{"compound": "the aqueous cleavage of the Ta-O bond of TaO(OH)2-OTaO(OH)2 (a cluster model of Ta2O5) by acetic acid", "system": "3 further explicit waters, etchant at 1 mol/L, a path on which the metal first binds the new group", "method": "r2SCAN-D4/SMD//B3LYP-D4", "remark": "this method missed its lab check; the metal has fewer neighbors than in many solids, so may react far more easily than its film; the metal may hold too few waters; ωB97M-V's barriers on metals are below measured ones; forms with a further bridge, which can be much lower, were left out", "free energy of activation ΔG_act (25 °C, max. rise from reactants or any prior minimum) [kJ mol⁻¹]": 52.3, "log10(k_Eyring/s⁻¹) per bond at 25 °C with 1 mol/L etchant": 3.6}
{"compound": "the aqueous cleavage of the Si-N bond of Si(NH2)3-NH2 (a cluster model of silicon nitride) by acid hydrolysis with H3O⁺", "system": "no further explicit waters, etchant at 1 mol/L, an alternative to the lowest path found, associative path", "method": "DLPNO-CCSD(T)/CBS//B3LYP-D4 plus ωB97M-V/SMD solvation", "remark": "this method missed its lab check; with so few waters the barrier may be far off; ωB97M-V's Si-N barriers are far below those from measured etch rates", "free energy of activation ΔG_act (25 °C, max. rise from reactants or any prior minimum) [kJ mol⁻¹]": 67.0}
{"compound": "aqueous cleavage of the Si-O bond of Si(OH)3-OPO(OH)2 (a cluster model of phosphosilicate glass) by HF with HCl", "system": "3 more waters included explicitly, 1 mol dm⁻³ etchant with its components already associated, proceeds associatively, not by the lowest path found", "method": "PBE0-D3(BJ)/SMD//B3LYP-D4", "remark": "this method missed its lab check", "free energy of activation ΔG_act (25 °C, max. rise from reactants or any prior minimum) [kJ mol⁻¹]": 52.1}
{"compound": "aqueous cleavage of the Si-O bond of Si(OH)3-OB(OH)3⁻ (a cluster model of borosilicate glass) by HF2⁻ with NH4⁺", "system": "extra explicit H2O: 3, etchant: 1 mol/L, preassociated, mechanism: associative", "method": "LC-ωPBE-D3(BJ)/SMD//B3LYP-D4", "remark": "this method missed its lab check", "free energy of activation ΔG_act (25 °C, max. rise from reactants or any prior minimum) [kJ mol⁻¹]": 49.9, "decadic logarithm of the Eyring–Polanyi rate per bond in s⁻¹ at 25 °C with the pre-formed etchant complex at 1 mol dm⁻³": 4.0}
{"compound": "the aqueous cleavage of the Zn-O bond of Zn(OH)(H2O)2-OSn(OH)3 (a cluster model of an oxide of In, Ga, Zn or Sn, such as IGZO or ITO) by H2O2 (keeping its O-O bond)", "system": "3 further explicit waters, etchant at 1 mol/L, a path on which the metal first binds the new group", "method": "r2SCAN-D4/SMD//B3LYP-D4", "remark": "this method missed its lab check; the metal has fewer neighbors than in many solids, so may react far more easily than its film; the metal may hold too few waters; ωB97M-V's barriers on metals are below measured ones; forms with a further bridge, which can be much lower, were left out", "free energy of activation ΔG_act (25 °C, max. rise from reactants or any prior minimum) [kJ mol⁻¹]": 36.3, "log10(k_Eyring/s⁻¹) per bond at 25 °C with 1 mol/L etchant": 6.4}
{"compound": "oxidation of the Si-Si bond in the silicon cluster model SiH(SiH₃)F-SiH₃ by aqueous H₂O₂/HCl", "system": "3 further explicit H2O molecules, [etchant] 1 M, preassociated, alternative path, one-step oxidation pathway", "method": "LC-ωPBE-D3(BJ)/SMD//B3LYP-D4", "remark": "this method missed its lab check", "free energy of activation ΔG_act (25 °C, max. rise from reactants or any prior minimum) [kJ mol⁻¹]": 116.7}
{"compound": "cleavage of the Si-H bond of SiH₂(CH₃)-H (a cluster model of hydrogen-rich SiC or SiCO) by OH⁻ in aqueous solution", "system": "3 added explicit waters, c(etchant) = 1 mol/L, along the associative path", "method": "LC-ωPBE-D3(BJ)/SMD//B3LYP-D4", "remark": "this method missed its lab check", "free energy of activation ΔG_act (25 °C, max. rise from reactants or any prior minimum) [kJ mol⁻¹]": 71.6, "log10(k_Eyring/s⁻¹) per bond at 25 °C with 1 mol/L etchant": 0.2}
{"compound": "OH⁻-induced splitting of MoO₂(OH)-OMoO₂OH (MoO₃ model cluster) at its Mo–O bond under aqueous conditions", "system": "no further explicit waters, etchant at 1 mol/L, hydrolysis", "method": "PBE0-D3(BJ)/SMD//B3LYP-D4", "remark": "this method missed its lab check; the metal has fewer neighbors than in many solids, so may react far more easily than its film; the metal may hold too few waters; with so few waters the barrier may be far off; ωB97M-V's barriers on metals are below measured ones; forms with a further bridge, which can be much lower, were left out", "free energy of activation ΔG_act (25 °C, max. rise from reactants or any prior minimum) [kJ mol⁻¹]": 26.9, "log10(k_Eyring/s⁻¹) per bond at 25 °C with 1 mol/L etchant": 8.1}
{"compound": "the aqueous cleavage of the Si-H bond of Si(OSiH3)(SiH3)2-H (a cluster model of silicon's native oxide) by F⁻ with NH4⁺", "system": "3 further explicit waters, etchant at 1 mol/L, its parts already together, associative path", "method": "PBE0-D3(BJ)/SMD//B3LYP-D4", "remark": "this method missed its lab check", "free energy of activation ΔG_act (25 °C, max. rise from reactants or any prior minimum) [kJ mol⁻¹]": 69.3, "decadic logarithm of the Eyring–Polanyi rate per bond in s⁻¹ at 25 °C with the pre-formed etchant complex at 1 mol dm⁻³": 0.7}
{"compound": "cleavage of the Si–Cl bond in the Si(SiH₃)₃–Cl cluster model of halogen-etched silicon by OH⁻ in aqueous solution", "system": "4 added explicit waters, c(etchant) = 1 mol/L, along the associative path", "method": "ωB97M-V/C-PCM//B3LYP-D4", "remark": "this method missed its lab check; rough, as its top isn't a saddle", "free energy of activation ΔG_act (25 °C, max. rise from reactants or any prior minimum) [kJ mol⁻¹]": 31.4, "log10(k_Eyring/s⁻¹) per bond at 25 °C with 1 mol/L etchant": 7.3}
{"compound": "the aqueous cleavage of the Ge-Si bond of GeH2(OH)-SiH3 (a cluster model of SiGe) by acid hydrolysis with H3O⁺", "system": "3 further explicit waters, etchant at 1 mol/L, an alternative to the lowest path found, associative path", "method": "ωB97M-V/SMD//B3LYP-D4", "remark": "this method missed its lab check; rough, as a constrained structure stands in for a saddle; probably too high, as the hydronium must stay beside the bond; ωB97M-V's barriers for Ge and SiGe are far above those from measured etch rates", "free energy of activation ΔG_act (25 °C, max. rise from reactants or any prior minimum) [kJ mol⁻¹]": 202.7}
{"compound": "aqueous etching reaction in which HF acts with ethanoic acid to split the Si–N bond of Si(NH₂)₂(OH)-NHSiH₃ (a model cluster for Si3N4)", "system": "extra explicit H2O: 3, etchant: 1 mol/L, preassociated, mechanism: associative", "method": "LC-ωPBE-D3(BJ)/SMD//B3LYP-D4", "remark": "this method missed its lab check; probably overstates the barrier, as another protonated group would leave first; ωB97M-V's Si-N barriers are far below those from measured etch rates", "free energy of activation ΔG_act (25 °C, max. rise from reactants or any prior minimum) [kJ mol⁻¹]": 23.6, "decadic logarithm of the Eyring–Polanyi rate per bond in s⁻¹ at 25 °C with the pre-formed etchant complex at 1 mol dm⁻³": 8.7}
{"compound": "Hf-O bond breaking in the cluster Hf(OH)₃-OAl(OH)₂(H₂O), modelling doped or mixed HfO₂, by HF₂⁻ in aqueous solution", "system": "3 added explicit waters, c(etchant) = 1 mol/L, via initial addition of the new group to the metal", "method": "r2SCAN-D4/SMD//B3LYP-D4", "remark": "this method missed its lab check; the metal has fewer neighbors than in many solids, so may react far more easily than its film; the metal may hold too few waters; ωB97M-V's barriers on metals are below measured ones; forms with a further bridge, which can be much lower, were left out", "free energy of activation ΔG_act (25 °C, max. rise from reactants or any prior minimum) [kJ mol⁻¹]": 38.8, "log10(k_Eyring/s⁻¹) per bond at 25 °C with 1 mol/L etchant": 6.0}
{"compound": "the aqueous cleavage of the Si-Si bond of Si(SiH3)F2-SiH3 (a cluster model of silicon) by OH⁻", "system": "1 further explicit water, etchant at 1 mol/L, an alternative to the lowest path found, associative path", "method": "ωB97M-V/C-PCM//B3LYP-D4", "remark": "this method missed its lab check; rough, as a constrained structure stands in for a saddle; with so few waters the barrier may be far off", "free energy of activation ΔG_act (25 °C, max. rise from reactants or any prior minimum) [kJ mol⁻¹]": 36.7}
{"compound": "cleavage by aqueous H₃PO₄ of the Ge–N bond in a GeF₃-NH₂ cluster modeling the oxidized surface of germanium nitride", "system": "3 added explicit waters, c(etchant) = 1 mol/L, along the associative path", "method": "PBE0-D3(BJ)/SMD//B3LYP-D4", "remark": "this method missed its lab check", "free energy of activation ΔG_act (25 °C, max. rise from reactants or any prior minimum) [kJ mol⁻¹]": 89.4, "log10(k_Eyring/s⁻¹) per bond at 25 °C with 1 mol/L etchant": -2.9}
{"compound": "Si-C bond-breaking step in wet etching of low-k SiCOH (modeled by the Si(CH₃)(OH)₂-CH₃ cluster) by HF in water", "system": "3 additional explicit solvent waters, etchant standard state 1 mol/L, alternative (non-minimum) pathway, dissociative", "method": "LC-ωPBE-D3(BJ)/SMD//B3LYP-D4", "remark": "this method missed its lab check; rough, as a constrained structure stands in for a saddle", "free energy of activation ΔG_act (25 °C, max. rise from reactants or any prior minimum) [kJ mol⁻¹]": 168.8}
{"compound": "acidic H₃O⁺-promoted hydrolysis of GeH₂(OH)-GeH₃ in water breaking the Ge-Ge bond (cluster model of Ge)", "system": "3 additional explicit water molecules, 1 M etchant, direct pathway without adduct formation", "method": "PBE0-D3(BJ)/SMD//B3LYP-D4", "remark": "this method missed its lab check; probably too high, as the hydronium must stay beside the bond; ωB97M-V's barriers for Ge and SiGe are far above those from measured etch rates", "free energy of activation ΔG_act (25 °C, max. rise from reactants or any prior minimum) [kJ mol⁻¹]": 177.7, "log10(k_Eyring/s⁻¹) per bond at 25 °C with 1 mol/L etchant": -18.3}
{"compound": "attack of H₃PO₄ on Sn(CH₃)(OH)₂-OSn(OH)₂CH₃ (a cluster representing a tin-oxo resist) that breaks the Sn–O bond in water", "system": "3 additional explicit waters, etchant concentration 1 mol L⁻¹, via initial coordination of the entering ligand to the metal, not the lowest route located", "method": "LC-ωPBE-D3(BJ)/SMD//B3LYP-D4", "remark": "this method missed its lab check; rough, as a constrained structure stands in for a saddle; the metal has fewer neighbors than in many solids, so may react far more easily than its film; the metal may hold too few waters; ωB97M-V's barriers on metals are below measured ones; forms with a further bridge, which can be much lower, were left out", "free energy of activation ΔG_act (25 °C, max. rise from reactants or any prior minimum) [kJ mol⁻¹]": 28.2}
{"compound": "the aqueous oxidation of the Si-H bond of SiH(CH3)2-H (a cluster model of hydrogen-rich SiC or SiCO) by HO2⁻", "system": "3 further explicit waters, etchant at 1 mol/L, an alternative to the lowest path found, multistep oxidation", "method": "LC-ωPBE-D3(BJ)/SMD//B3LYP-D4", "remark": "this method missed its lab check", "free energy of activation ΔG_act (25 °C, max. rise from reactants or any prior minimum) [kJ mol⁻¹]": 112.1}
{"compound": "the aqueous cleavage of the B-O bond of [BF3-OSiH3]⁻ (a cluster model of borosilicate glass) by water (helped by H3PO4)", "system": "3 further explicit waters, etchant at 1 mol/L, direct path with no adduct", "method": "ωB97M-V/C-PCM//B3LYP-D4", "remark": "this method missed its lab check", "free energy of activation ΔG_act (25 °C, max. rise from reactants or any prior minimum) [kJ mol⁻¹]": 125.9, "log10(k_Eyring/s⁻¹) per bond at 25 °C with 1 mol/L etchant": -9.3}
{"compound": "H₃PO₄ attack on a SiF₃-NHSi(CH₃)₃ cluster representing SiCN with Si–N bond rupture in aqueous medium", "system": "3 added explicit waters, c(etchant) = 1 mol/L, along the associative path", "method": "ωB97M-V/C-PCM//B3LYP-D4", "remark": "this method missed its lab check; rough, as its top isn't a saddle; ωB97M-V's Si-N barriers are far below those from measured etch rates", "free energy of activation ΔG_act (25 °C, max. rise from reactants or any prior minimum) [kJ mol⁻¹]": 68.0, "log10(k_Eyring/s⁻¹) per bond at 25 °C with 1 mol/L etchant": 0.9}
{"compound": "the aqueous cleavage of the Zr-O bond of Zr(OH)3-OZr(OH)3 (a cluster model of ZrO2) by H3PO4", "system": "no further explicit waters, etchant at 1 mol/L, a path on which the metal first binds the new group", "method": "ωB97M-V/C-PCM//B3LYP-D4", "remark": "this method missed its lab check; the metal has fewer neighbors than in many solids, so may react far more easily than its film; the metal may hold too few waters; ωB97M-V's barriers on metals are below measured ones; forms with a further bridge, which can be much lower, were left out", "maximum Gibbs energy rise from the reactants or any on- or off-path minimum to a later transition state at 25 °C [kJ mol⁻¹]": 78.6, "log10(k_Eyring/s⁻¹) per bond at 25 °C with 1 mol/L etchant": -1.0}
{"compound": "aqueous cleavage of the Si-O bond of SiF-O at a corner of the prism Si6O9, on the edge between its two triangles, whose other corners bear H (a cluster model of SiO2) by acid hydrolysis with H3O⁺", "system": "plus 3 explicit H2O, etchant conc. 1 M, proceeding associatively on a path other than the lowest found", "method": "ωB97M-V/SMD//B3LYP-D4", "remark": "this method missed its lab check; probably too high, as the hydronium must stay beside the bond", "free energy of activation ΔG_act (25 °C, max. rise from reactants or any prior minimum) [kJ mol⁻¹]": 110.6}
{"compound": "HF-mediated Si–O bond scission in aqueous SiF₃-OAl(OH)₂(H₂O) (a molecular model of aluminum silicate)", "system": "3 added explicit waters, c(etchant) = 1 mol/L, along the associative path", "method": "r2SCAN-D4/SMD//B3LYP-D4", "remark": "this method missed its lab check; the metal has fewer neighbors than in many solids, so may react far more easily than its film; the metal may hold too few waters; forms with a further bridge, which can be much lower, were left out", "free energy of activation ΔG_act (25 °C, max. rise from reactants or any prior minimum) [kJ mol⁻¹]": 38.5, "log10(k_Eyring/s⁻¹) per bond at 25 °C with 1 mol/L etchant": 6.0}
{"compound": "Ge–H bond of GeH₂(SiH₃)–H, a SiGe cluster model, cleaved by HF with H₃O⁺ in water", "system": "reactants plus 3 explicit H2O, preformed etchant complex conc. 1 M, direct non-adduct route", "method": "PBE0-D3(BJ)/SMD//B3LYP-D4", "remark": "this method missed its lab check; ωB97M-V's barriers for Ge and SiGe are far above those from measured etch rates", "free energy of activation ΔG_act (25 °C, max. rise from reactants or any prior minimum) [kJ mol⁻¹]": 130.8, "decadic logarithm of the Eyring–Polanyi rate per bond in s⁻¹ at 25 °C with the pre-formed etchant complex at 1 mol dm⁻³": -10.1}
{"compound": "Si-N cleavage reaction in the SiN_x wet etch by aqueous H₃PO₄ (model cluster SiF₃-NHSi(NH₂)₃)", "system": "3 added explicit waters, c(etchant) = 1 mol/L, along the associative path", "method": "ωB97M-V/SMD//B3LYP-D4", "remark": "this method missed its lab check; ωB97M-V's Si-N barriers are far below those from measured etch rates", "free energy of activation ΔG_act (25 °C, max. rise from reactants or any prior minimum) [kJ mol⁻¹]": 36.0, "log10(k_Eyring/s⁻¹) per bond at 25 °C with 1 mol/L etchant": 6.5}
{"compound": "the aqueous cleavage of the Ge-O bond of GeF3-OGe(OH)3 (a cluster model of GeO2) by H2O2 (keeping its O-O bond)", "system": "3 further explicit waters, etchant at 1 mol/L, associative path", "method": "r2SCAN-D4/SMD//B3LYP-D4", "remark": "this method missed its lab check", "maximum Gibbs energy rise from the reactants or any on- or off-path minimum to a later transition state at 25 °C [kJ mol⁻¹]": 42.8, "log10(k_Eyring/s⁻¹) per bond at 25 °C with 1 mol/L etchant": 5.3}
{"compound": "F⁻-induced Ga–O bond scission in the Ga₂O₃ model cluster GaF₂(H₂O)-OGa(OH)₂(H₂O) in water", "system": "3 added explicit waters, c(etchant) = 1 mol/L, via initial addition of the new group to the metal", "method": "r2SCAN-D4/SMD//B3LYP-D4", "remark": "this method missed its lab check; the metal has fewer neighbors than in many solids, so may react far more easily than its film; the metal may hold too few waters; ωB97M-V's barriers on metals are below measured ones; forms with a further bridge, which can be much lower, were left out", "free energy of activation ΔG_act (25 °C, max. rise from reactants or any prior minimum) [kJ mol⁻¹]": 42.0, "log10(k_Eyring/s⁻¹) per bond at 25 °C with 1 mol/L etchant": 5.4}
{"compound": "the aqueous cleavage of the Si-Si bond of SiH(SiH3)2-SiH3 (a cluster model of silicon) by OH⁻", "system": "4 further explicit waters, etchant at 1 mol/L, associative path", "method": "PBE0-D3(BJ)/SMD//B3LYP-D4", "remark": "this method missed its lab check", "free energy of activation ΔG_act (25 °C, max. rise from reactants or any prior minimum) [kJ mol⁻¹]": 63.6, "log10(k_Eyring/s⁻¹) per bond at 25 °C with 1 mol/L etchant": 1.7}
{"compound": "HF attack on a Si(OH)F₂-OSiH₃ cluster representing SiO₂ with Si–O bond rupture in aqueous medium", "system": "no extra explicit H2O, [etchant] = 1 M, associative mechanism", "method": "ωB97M-V/C-PCM//B3LYP-D4", "remark": "this method missed its lab check", "free energy of activation ΔG_act (25 °C, max. rise from reactants or any prior minimum) [kJ mol⁻¹]": 101.0, "log10(k_Eyring/s⁻¹) per bond at 25 °C with 1 mol/L etchant": -4.9}
{"compound": "the aqueous oxidation of the Ge-Si bond of GeH(SiH3)2-SiH3 (a cluster model of SiGe) by H2O2 with F⁻", "system": "3 further explicit waters, etchant at 1 mol/L, its parts already together, a second alternative to the lowest path found, multistep oxidation", "method": "LC-ωPBE-D3(BJ)/SMD//B3LYP-D4", "remark": "this method missed its lab check; ωB97M-V's barriers for Ge and SiGe are far above those from measured etch rates", "free energy of activation ΔG_act (25 °C, max. rise from reactants or any prior minimum) [kJ mol⁻¹]": 113.5}
{"compound": "the aqueous cleavage of the Si-O bond of Si(OH)3-OH by water", "system": "no further explicit waters, etchant at 1 mol/L, associative path", "method": "r2SCAN-D4/SMD//B3LYP-D4", "remark": "this method missed its lab check", "free energy of activation ΔG_act (25 °C, max. rise from reactants or any prior minimum) [kJ mol⁻¹]": 130.5, "common logarithm of the transition-state theory (TST) rate per bond per second in pure water at 25 °C": -10.1}